Calculated properties

According to r2SCAN molecular dynamics, the recoil ejection of F from the surface of (0001) surface of ruthenium, initially bare, with 4.0 fluorine atoms added per square nanometer (kick along the outward normal to the F atom, which has 3 F-Ru bonds to the surface and lies 0.01 Å below the highest atom, 0.76 nm² cell at 0 K, one trajectory after a recoil of 4.32 eV) (remark: the fragment may still share charge with the slab where its flight was stopped) has a maximum attractive force on the departing F atom of 2.35 eV/Å, a F rise at F_max of 0.71 Å, an exit angle relative to the surface normal as the fluorine breaks free of 1 degrees, a kinetic energy of F parallel to the surface at the moment of escape of 0.00 eV, a total kinetic energy of the slab atoms at the moment the F comes clear of 0.04 eV and a largest displacement of any substrate atom when the fluorine atom breaks free of the surface of 0.06 Å.